crystal, symmetry, case, theory, remark, result
V2InSe2O10, #1, -, r2SCAN, -, largest local magnetic moment (spin contribution) 1.820 Bohr magnetons
ordered YGa1.5Al0.5N3, #8, -, PET-OMAD-S (machine-learned potential), without LO-TO splitting, top zone-centre optical mode 707 cm-1
ordered Ge0.75Si0.25, #164, (11-20) in-plane biaxial strain of -1%, GFN1-xTB (tight binding), -, energy relative to the unstrained structure 1.952 meV/atom; half-trace of the in-plane stress tensor (compression negative) -1.284 GPa
RhPd, #123, "uniaxial strain ∥ [110]: -3.6%, transverse dimensions constant", MACE-MPA-0 (machine-learned potential), -, lowest Γ-point phonon frequency excluding acoustic modes (imaginary reported as negative) 141.6 cm-1
ordered ScIn0.5Ga0.5O3, #164, "ε_[11-20] = +3%, uniaxial", PBEsol, -, conduction-band effective mass 0.28 m_0
Li5MoNAs2, #123, -, r2SCAN, -, bulk modulus K 76 GPa
TiRuP, #189, -, rev-vdW-DF2, -, V/N 13.8 Å³ per atom
ordered InGa0.5Al0.5O3, #146, "uniaxial strain ∥ [0001]: +2.25%, transverse dimensions constant", MACE-MPA-0 (machine-learned potential), -, "energy relative to the unstrained structure 5.079 meV/atom; uniaxial stress (+ tensile, − compressive) 6.372 GPa"
CdHgZnTe3, Imm2, -, LDA, doubtful: the gap is so narrow that the bands may be inverted, conduction-band effective mass 0.02 m_0
TaCo2, #227, -, LDA, -, magnetic moment per atom 0.02 μ_B/atom
ordered YGa0.5Al1.5N3, #156, -, PET-OMAD-S+D3(BJ) (machine-learned potential), -, Hill shear modulus 124.7 GPa; polycrystalline Young's modulus (Hill) 312.2 GPa; elastic tensor component C11 412.1 GPa; elastic tensor component C12 148.0 GPa; elastic tensor component C13 71.71 GPa; elastic tensor component C33 483.0 GPa
cubic tetranickel nitride, -, -, PBEsol, -, ΔE_f 0.02 eV/atom
ordered MoS0.5Se1.5, -, "2D sheet, +4% uniaxial strain along the shortest lattice vector", SevenNet-0 (machine-learned potential), -, lowest Γ-point phonon frequency excluding acoustic modes (imaginary reported as negative) 79.80 cm-1
TiV4Si3, I4/mcm, -, rVV10, doubtful: it includes the strain energy of another functional's geometry, ΔE_f -0.48 eV/atom
AlB3N3P, #8, (001) in-plane biaxial strain of +1%, HSE06@PBE, -, calculated bandgap 1.64 eV
Li2Ba2Mg2O5, P-3m1, -, HSE06@PBE, -, calculated E_g^dir 3.555 eV
CoNi3Al4, R-3m, -1.5% biaxial strain in the (0001) plane, CHGNet 0.3.0 (machine-learned potential), -, V/N 11.8 Å³ per atom
TaSiC2, #160, "ε_[1-100] = -1.6%, uniaxial", r2SCAN, -, "DOS near E_F (about ±0.2 eV) 0.369 states/eV per atom; ⟨v_F⟩ 3.709 10⁵ m/s; energy relative to the unstrained structure 3.652 meV/atom; uniaxial stress (+ tensile, − compressive) -5.831 GPa"
CdSiSeTe2, -, "2D sheet, uniaxial strain of +1% in the sheet plane, transverse to the shortest primitive vector, no Poisson relaxation", PBEsol, doubtful, DOS near E_F (about ±0.2 eV) 0.365 states/eV per atom
Au2Ni3Sn2, #12, -, revPBE, doubtful: it includes the strain energy of another functional's geometry, ΔE_f 0.11 eV/atom
CaZrPt4, #216, -, PBEsol, -, calculated bandgap 0.00 eV
ordered In0.25Al0.75P0.25As0.75, #8, -, PBEsol, -, ΔE_f -0.40 eV/atom
BPO4, C2, -, PBEsol, -, calculated bandgap 3.76 eV
VPt2Se6, P-3m1, -, LDA, -, magnetic moment per atom 0.14 μ_B/atom